Computed values

compound & theory & remark & log10 of the desorption rate constant in s⁻¹ (200 °C) & log10 of the desorption rate constant in s⁻¹ (300 °C) & log10 of the desorption rate constant in s⁻¹ (400 °C) \\
\hline
AlCl2I adsorbed on Al/Sc-terminated Al3Sc(111) & detailed balance with unit sticking on optB88-vdW//rev-vdW-DF2 & the same calculation in rev-vdW-DF2 missed its lab check on binding energies; some starts fell apart, so it may be short-lived & -6.0 & -2.1 & 0.6 \\